First-principles data

| formula | symmetry | theory | remark | ZrWN$_{2}$–HfWN$_{2}$ mixing energy (P3 endmembers as reference) [meV/atom] |
|---|---|---|---|---|
| Hf$_{2}$ZrW$_{3}$N$_{6}$ | P3 | DFT-PBE | doubtful: it includes the strain energy of another functional's geometry | -1.041 |